Compound & Symmetry & Case & lab value & Theory & Energy of formation [eV per atom] \\
\hline
TlCl₂ & I4₁/a & - & - & rev-vdW-DF2 & -0.93 \\
TaOsGe & F4̄3m & - & - & GGA-PBE & -0.09 \\
Br & Cmce & - & - & r2SCAN+rVV10 & 0.00 \\
Pb₂BeO₃ & P321 & - & - & GGA-PBE & -1.57 \\
CaCd₂ & Fd3̄m & - & - & GGA-PBE & -0.33 \\
Fe₃NiB₂ & Fmm2 & - & - & r²SCAN & -0.23 \\
Li3AlP2 & Ibam & - & - & HSE & -0.84 \\
lithium metaborate & P2₁/c & spin-paired calculation & LiBO2 (P21/c): formation enthalpy -1017.9 kJ/mol & r²SCAN & -2.55 \\
Ba₄Cu₂InVO₁₀ & Fmm2 & - & - & r²SCAN & -2.27 \\
LiNi₃O₄ & I4₁22 & - & - & HSE & -1.44 \\
lead fluoride & P6̄2m & - & PbF2 (orthorhombic, Pnma): formation enthalpy -664 kJ/mol & HSE & -2.35 \\
Ti2VC2 & Cm & - & - & r²SCAN & -0.81 \\
Cr₈O₁₁ & P2 & - & - & r2SCAN+U & -2.20 \\
Cs2RbHgF5 & Cmmm & - & - & r²SCAN & -2.48 \\
EuSiF6 & R-3m & - & - & r2SCAN+rVV10 & -3.80 \\
ZrI₂Br & Amm2 & - & - & HSEsol & -1.28 \\
K₂B₂O₃S & P1 & - & - & r2SCAN+rVV10 & -2.10 \\
Cs₂LiLaBi₂ & Ibam & spin-paired calculation & - & r²SCAN & -0.77 \\
CoCrO4H2 & P-3m1 & - & - & r2SCAN+rVV10 & -1.61 \\
LaIr5PbB2 & R-3m & no spin & - & r²SCAN & -0.42 \\
GaBN₂ & I4̄2d & - & - & GGA-PBE & -0.61 \\
CaBiF7 & Cmcm & - & - & r²SCAN & -2.74 \\
Li₃OsO₄ & P2₁/c & - & - & r²SCAN & -1.75 \\
Ca3Er4Rh2Po2 & Imm2 & - & - & r²SCAN & -0.82 \\
LaPtSn & P6₃/mmc & - & - & GGA-PBE & -0.98 \\
copper metaphosphate & C2/c & - & - & r²SCAN & -1.95 \\
NaLaOs₄P₄ & Cmmm & - & - & r2SCAN+rVV10 & -0.62 \\
CsRbO & C2/m & - & - & vdW-DF-cx & -1.08 \\
NaLa₂CoO₆ & P2₁/c & - & - & GGA-PBE & -2.24 \\
Rb2CoSe2 & Ibam & - & - & r²SCAN & -0.99 \\
RbTiTaO₅ & P2₁/m & - & - & r²SCAN & -3.04 \\
Lu₂Au & Pnma & - & - & r²SCAN & -0.71 \\